{"compound": "a bilayer of GaSe-type GaInS2 (S-Ga-In-S from the bottom) on PtSe2 in AbC AbbA stacking", "system": "sites lettered from the bottom, anions in capitals, strained to a common lattice", "method": "HSE06-D3(BJ) on r2SCAN+rVV10 geometries", "remark": "not checked against measurements", "electrostatic potential offset between vacuum plateaus (top minus bottom) [mV]": -323.0}
{"compound": "a bilayer of ZrSSe (Se-Zr-S from the bottom) on SnSe2 in AbC BcA stacking", "system": "sites lettered from the bottom, anions in capitals, strained to a common lattice", "method": "rev-vdW-DF2", "remark": "not checked against measurements", "electrostatic potential offset between vacuum plateaus (top minus bottom) [mV]": 129.3, "in-plane rigid-layer mode frequency [cm^-1]": 12.9, "interlayer breathing frequency ωLB in the rigid-layer model [cm^-1]": 30.7}
{"compound": "bilayer of WSiGeN4 (N-Si-N-W-N-Ge-N from the bottom) on WSi2N4 in AbBcBbA CaAbAaC stacking", "system": "sites lettered from the bottom, anions in capitals, strained to a common lattice", "method": "HSE06-D3(BJ) on r2SCAN+rVV10 geometries", "remark": "not checked against measurements", "electrostatic potential offset between vacuum plateaus (top minus bottom) [mV]": -697.2}
{"compound": "Janus WSSe homobilayer with atomic sequence Se-W-S-S-W-Se and stacking sequence AbA BcB from bottom to top", "system": "under a vertical pressure of 1 GPa, sites lettered from the bottom, anions in capitals", "method": "HSE06-D3(BJ) on r2SCAN+rVV10 geometries", "remark": "not checked against measurements", "electrostatic potential offset between vacuum plateaus (top minus bottom) [mV]": -73.7}
{"compound": "a parallel bilayer of CdI2-type ZnBr2 on HfSe2 in AbC BcA stacking", "system": "sites lettered from the bottom, anions in capitals, strained to a common lattice", "method": "HSE06-D3(BJ) on r2SCAN+rVV10 geometries", "remark": "not checked against measurements", "electrostatic potential offset between vacuum plateaus (top minus bottom) [mV]": 38.2}
{"compound": "ZnBr2/SnSe2 bilayer with CdI2-type ZnBr2 over SnSe2, antiparallel, in AbC AcB stacking", "system": "sites lettered from the bottom, anions in capitals, strained to a common lattice", "method": "optB86b-vdW", "remark": "not checked against measurements", "electrostatic potential offset between vacuum plateaus (top minus bottom) [mV]": 126.9, "in-plane rigid-layer mode frequency [cm^-1]": 14.3, "interlayer breathing frequency ωLB in the rigid-layer model [cm^-1]": 27.7}
{"compound": "a bilayer of α-In2Se3-type Al2Te3 (fourfold side down) in AbBcA BaAcB stacking", "system": "sites lettered from the bottom, anions in capitals", "method": "r2SCAN+rVV10", "remark": "not checked against measurements; rough, as the gap is nearly or fully closed", "electrostatic potential offset between vacuum plateaus (top minus bottom) [mV]": -2536.5, "net number of electrons transferred per unit area from the lower layer to the upper layer [×10¹² cm⁻²]": -6.90}
{"compound": "bilayer with PtSe2 below and SnSSe above, AbC BaC stacking, SnSSe layered S-Sn-Se from the bottom", "system": "sites lettered from the bottom, anions in capitals, strained to a common lattice", "method": "optB86b-vdW", "remark": "not checked against measurements", "electrostatic potential offset between vacuum plateaus (top minus bottom) [mV]": 188.2, "in-plane rigid-layer mode frequency [cm^-1]": 16.8, "interlayer breathing frequency ωLB in the rigid-layer model [cm^-1]": 28.3}
{"compound": "AbC AbC-stacked parallel MgBr2-on-SnSe2 heterobilayer", "system": "sites lettered from the bottom, anions in capitals, strained to a common lattice", "method": "HSE06-D3(BJ) on r2SCAN+rVV10 geometries", "remark": "not checked against measurements", "electrostatic potential offset between vacuum plateaus (top minus bottom) [mV]": 103.3}
{"compound": "bilayer of GaSe-type Ga2SSe (S-Ga-Ga-Se from the bottom) in AbbA AccA stacking", "system": "sites lettered from the bottom, anions in capitals", "method": "HSE06-D3(BJ) on r2SCAN+rVV10 geometries", "remark": "not checked against measurements", "electrostatic potential offset between vacuum plateaus (top minus bottom) [mV]": 447.2}
{"compound": "few-layer MoS2 (N = 6) with AbA BcB CaC BcB CaC AbA stacking", "system": "sites lettered from the bottom, anions in capitals", "method": "HSE06-D3(BJ) on r2SCAN+rVV10 geometries", "remark": "not checked against measurements", "electrostatic potential offset between vacuum plateaus (top minus bottom) [mV]": -152.7, "P_2D (out of plane, positive upward) [pC/m]": -1.352}
{"compound": "an antiparallel bilayer of CdI2-type ZnBr2 on PtSe2 in AbC AcB stacking", "system": "sites lettered from the bottom, anions in capitals, strained to a common lattice", "method": "rev-vdW-DF2", "remark": "not checked against measurements", "electrostatic potential offset between vacuum plateaus (top minus bottom) [mV]": 245.9, "in-plane rigid-layer mode frequency [cm^-1]": 13.7, "interlayer breathing frequency ωLB in the rigid-layer model [cm^-1]": 25.5}